Calculated properties

crystal	symmetry	functional	remark	result
LiPbP	P4/nmm, #129	mBEEF	-	atomic volume 20.2 Å3/atom
Ti2NbSn	Cmcm, #63	DFT-PBEsol	-	electronic density of states near the Fermi level (within about 0.2 eV) 0.905 states/eV per atom; G_Hill 60.15 GPa; isotropic Young's modulus in the Voigt–Reuss–Hill (VRH) scheme 157.6 GPa; VRH Poisson's ratio 0.310; longitudinal sound velocity v_l (polycrystalline) 5.476 km/s; polycrystalline shear wave velocity 2.872 km/s
Sc3HfNb2P6	C2/m, #12	DFT (r2SCAN)	-	electronic density of states near the Fermi level (within about 0.4 eV) 0.377 states/eV per atom
CoAuIn4	P4/mmm, #123	DFT-PBEsol	without LO-TO splitting	highest optical phonon frequency at Γ 197 cm-1